Computed values

With PBEsol, we obtain for a neutral Fe vacancy defect (Vac_Fe) (site 1 of 3) in Mn2Fe3Ga3 in Pmmm (32-atom supercell, referenced to the pure elements) a defect formation energy of 1.7 eV. With AM05, we obtain for a neutral W-on-Ta antisite in TaNb2WC3 in R3m (28-atom cell, from the pure elements) (remark: doubtful: it includes the strain energy of another functional's geometry) a defect formation energy of 0.8 eV. With PBEsol, we obtain for a neutral Sn-on-Ni antisite in Y12Ni6Sn in Im-3 (38-atom cell, from the pure elements) a defect formation energy of 0.0 eV. With r2SCAN+SOC, we obtain for a neutral Y vacancy defect (Vac_Y) in Ba3YSb3 in C2/c (28-atom supercell, referenced to the pure elements) (remark: doubtful: it includes the strain energy of another functional's geometry) a defect formation energy of 4.4 eV. With optPBE-vdW, we obtain for a neutral Fr interstitial in FrK2NbO4 in I-42m (32-atom cell, from the pure elements) (remark: doubtful: it includes the strain energy of another functional's geometry) a defect formation energy of 3.6 eV. Calculations on neutral antisite Se on the S sublattice (Se_S) (site 2 of 2) in a sheet of Sb2SSeTe (20-atom supercell, referenced to the pure elements) with HSE06 (remark: doubtful: it includes the strain energy of another functional's geometry) yield a defect formation energy of -0.1 eV. Calculations on a neutral Ca vacancy defect (Vac_Ca) (7-fold site) in Ca4Cu in P-1 (30-atom supercell, Cu-rich conditions) with vdW-DF3-opt2 (remark: doubtful: it includes the strain energy of another functional's geometry) yield a defect formation energy of 1.2 eV. With HSE06, we obtain for a neutral Ni self-interstitial (Ni_i) in Rh2NiAl4 in R-3m (28-atom supercell, referenced to the pure elements) (remark: doubtful: it includes the strain energy of another functional's geometry) a defect formation energy of -1.2 eV. With rVV10, we obtain for a neutral S vacancy defect (Vac_S) (site 2 of 3) in Hf2Zr2S3Se5 in P1 (48-atom supercell, referenced to the pure elements) a defect formation energy of 3.6 eV. Calculations on a neutral Se self-interstitial (Se_i) in Y8As3Te4Se in R-3m (32-atom supercell, referenced to the pure elements) with MACE-MPA-0 (machine-learned potential) yield a defect formation energy of 1.6 eV. With SG4, we obtain for a neutral Mo vacancy (14-fold site) in Ti2TaMo6 in C2/m (27-atom cell, from the pure elements) (remark: doubtful: it includes the strain energy of another functional's geometry) a defect formation energy of 3.9 eV. Calculations on the neutral F interstitial (F_i) in ordered Ba0.8Sr0.2Te in R-3m (30-atom supercell, referenced to the pure elements) with PBEsol yield a defect formation energy of -2.9 eV. Calculations on a neutral Sc self-interstitial (Sc_i) in Sc4AuGa3 in Pmm2 (32-atom supercell, referenced to the pure elements) with N12 (remark: doubtful: it includes the strain energy of another functional's geometry) yield a defect formation energy of 2.3 eV. Calculations on a neutral Ga vacancy defect (Vac_Ga) in NaIn2GaI4 in P2/m (32-atom supercell, referenced to the pure elements) with HSE06 (remark: doubtful: it includes the strain energy of another functional's geometry) yield a defect formation energy of 0.7 eV. Calculations on a neutral Nb vacancy (9-fold site) in Nb4Ru5Ir in P-1 (30-atom cell, from the pure elements) with HSE06 (remark: doubtful: it includes the strain energy of another functional's geometry) yield a defect formation energy of 3.9 eV. With r2SCAN+D3(BJ), we obtain for a neutral Se vacancy defect (Vac_Se) (site 3 of 6) in BiSbSe3 in Pmn21 (40-atom supercell, referenced to the pure elements) a defect formation energy of 1.8 eV. Calculations on a neutral In vacancy defect (Vac_In) (next to 4 P) in In2Al6P5As3 in P3m1 (64-atom supercell, referenced to the pure elements) with MS1 (remark: doubtful: it includes the strain energy of another functional's geometry) yield a defect formation energy of 3.7 eV. Calculations on a neutral Cd vacancy defect (Vac_Cd) (site 2 of 4) in Cd4SnS3Te2 in Cm (30-atom supercell, referenced to the pure elements) with PET-OMat-S (machine-learned potential) yield a defect formation energy of 0.8 eV. Calculations on a neutral B vacancy defect (Vac_B) in LiYB4H16 in P-42m (44-atom supercell, referenced to the pure elements) with HSE06+D3(BJ) (remark: doubtful: it includes the strain energy of another functional's geometry) yield a defect formation energy of 2.8 eV. With optPBE-vdW, we obtain for a neutral Sn vacancy in Ti2ZnSn in P4/mmm (32-atom cell, from the pure elements) (remark: doubtful: it includes the strain energy of another functional's geometry) a defect formation energy of 2.5 eV. With GAM, we obtain for a neutral Mo vacancy (site 4 of 7) in Ta2Mo13 in P-1 (30-atom cell, Mo-rich) (remark: doubtful: it includes the strain energy of another functional's geometry) a defect formation energy of 5.2 eV. Calculations on a neutral Ga vacancy defect (Vac_Ga) (next to 4 As) in InGa3PAs3 in Pmm2 (32-atom supercell, referenced to the pure elements) with PBEsol yield a defect formation energy of 3.3 eV. Calculations on a neutral Mo vacancy defect (Vac_Mo) in ordered W0.5Mo0.5Si in P4mm (32-atom supercell, referenced to the pure elements) with PBEsol yield a defect formation energy of 3.8 eV. Calculations on a neutral Mg-on-Ca antisite in CaMg4Rh in Pmma (24-atom cell, from the pure elements) with r2SCAN+SOC (remark: doubtful: it includes the strain energy of another functional's geometry) yield a defect formation energy of 0.8 eV. Calculations on a neutral W vacancy defect (Vac_W) (next to 6 Se) in Ta2W2SSe7 in P3m1 (48-atom supercell, referenced to the pure elements) with r2SCAN+D3(BJ) yield a defect formation energy of 5.0 eV. Calculations on a neutral S vacancy defect (Vac_S) (3-fold site) in RbPS3 in Immm (40-atom supercell, referenced to the pure elements) with r2SCAN yield a defect formation energy of 1.1 eV. With r2SCAN, we obtain for neutral antisite Mn on the In sublattice (Mn_In) in MnCu4In in P63mc (36-atom supercell, referenced to the pure elements) a defect formation energy of 0.5 eV. With PET-OMAD-S (machine-learned potential), we obtain for a neutral Al interstitial in Al4NAs3 in C2 (48-atom cell, from the pure elements) a defect formation energy of -0.2 eV. With MACE-MPA-0+D3(BJ) (machine-learned potential), we obtain for a neutral Te-on-In antisite in AuInTe2 in Pbcn (32-atom cell, from the pure elements) a defect formation energy of 1.5 eV. Calculations on a neutral Si vacancy defect (Vac_Si) (next to 3 Ti and 3 W) in WTi5C4Si2 in P3m1 (48-atom supercell, referenced to the pure elements) with r2SCAN+SOC (remark: doubtful: it includes the strain energy of another functional's geometry) yield a defect formation energy of 1.8 eV. With MS-PBEl, we obtain for a neutral La vacancy in LaAl2C2 in P-3m1 (30-atom cell, from the pure elements) (remark: doubtful: it includes the strain energy of another functional's geometry) a defect formation energy of 2.6 eV. Calculations on a neutral W vacancy defect (Vac_W) in Nb3W in R-3m (32-atom supercell, Nb-rich conditions) with LDA (remark: doubtful: it includes the strain energy of another functional's geometry) yield a defect formation energy of 3.7 eV.